Computed values

orthorhombic perovskite LaGaO<sub>3</sub> (100), film thickness 11.0 Å by DFT (PBE) (remark: doubtful: it includes the strain energy of another functional's geometry) -> surface energy 0.95 J/m²
Mg<sub>3</sub>Au (0001) (P6<sub>3</sub>/mmc, hexagonal), film thickness 8.6 Å by DFT (PBE) -> surface energy 0.83 J/m²
MoSiC2 (P3m1), (11-20) surface, 7.8 Å film by DFT (PBE) -> surface energy 1.90 J/m²
K2PtCl6-type Rb<sub>2</sub>TiCl<sub>6</sub> (111), film thickness 5.9 Å by DFT (PBEsol) (remark: doubtful: it includes the strain energy of another functional's geometry) -> surface energy 0.13 J/m²
BaSrCuO<sub>3</sub> (010) (Imm2, orthorhombic), film thickness 8.1 Å by DFT-LDA (remark: doubtful: it includes the strain energy of another functional's geometry) -> surface energy 1.13 J/m²
Cu2Sb-type MnAlGe (P4/nmm), (100) surface, 3.9 Å film by vdW-DF2 (remark: doubtful: it includes the strain energy of another functional's geometry) -> surface energy 0.96 J/m²
Cs<sub>2</sub>ClBr (10-10) (R-3m, rhombohedral), film thickness 7.4 Å by DFT (PBEsol) (remark: doubtful: it includes the strain energy of another functional's geometry) -> surface energy 0.18 J/m²
Ti (Fm-3m), (001) surface, 8.1 Å film by DFT (PBEsol) -> surface energy 1.80 J/m² [measured: Ti (phase not stated): mean surface energy 1.69 J/m² (solid-vapor, at the melting point)]
w-BN (P63mc), (11-20) surface, 5.1 Å film by r2SCAN meta-GGA (remark: doubtful: it includes the strain energy of another functional's geometry) -> surface energy 2.30 J/m²
CoCuSn (11-20) (P6<sub>3</sub>/mmc, hexagonal), film thickness 8.5 Å by DFT (PBE) (remark: doubtful: it includes the strain energy of another functional's geometry) -> surface energy 0.93 J/m²
CoFe (001) (P2/c, monoclinic), film thickness 8.0 Å by DFT (PBEsol) -> surface energy 2.88 J/m²
WMoC<sub>2</sub> (100) (Imm2, orthorhombic), film thickness 7.3 Å by DFT (PBE) -> surface energy 3.53 J/m²
CrTaO<sub>4</sub> (010) (Cmmm, orthorhombic), film thickness 13.1 Å by PET-OMat-S (machine-learned potential) -> surface energy 0.58 J/m²
P2-type NaCoO<sub>2</sub> (11-20), film thickness 5.9 Å by PET-OMat-S (machine-learned potential) -> surface energy 1.02 J/m²
NaYbS<sub>2</sub> (11-20) (R-3m, rhombohedral), film thickness 5.8 Å by r2SCAN meta-GGA -> surface energy 1.08 J/m²
B1 PbSe (001), film thickness 9.3 Å by WC (remark: doubtful: it includes the strain energy of another functional's geometry) -> surface energy 0.30 J/m²
Sc<sub>4</sub>InN<sub>5</sub> (100) (C2/m, monoclinic), film thickness 13.8 Å by PET-MAD-S 1.6 (machine-learned potential) -> surface energy 3.49 J/m²
HfMoN<sub>2</sub> (11-20) (P-6m2, hexagonal), film thickness 9.0 Å by DFT (PBE) -> surface energy 1.34 J/m²
TiRhCoAl (P4mm), (110) surface, 6.4 Å film by DFT (PBE) -> surface energy 1.75 J/m²
InGaNAs (11-20) (P3m1, trigonal), film thickness 3.8 Å by PET-MAD-S 1.6 (machine-learned potential) -> surface energy 0.49 J/m²
AlSb (110) (F-43m, cubic), film thickness 11.0 Å by SCAN (remark: doubtful: it includes the strain energy of another functional's geometry) -> surface energy 0.69 J/m²
ZnSiO<sub>3</sub> (001) (C2/m, monoclinic), film thickness 16.6 Å by DFT (PBEsol) -> surface energy 0.76 J/m²
Ta<sub>2</sub>AsP (11-20) (P-6m2, hexagonal), film thickness 6.6 Å by DFT (PBEsol) -> surface energy 2.51 J/m²
zincblende InSb (110) (F-43m, cubic), film thickness 14.1 Å by WC (remark: doubtful: it includes the strain energy of another functional's geometry) -> surface energy 0.44 J/m²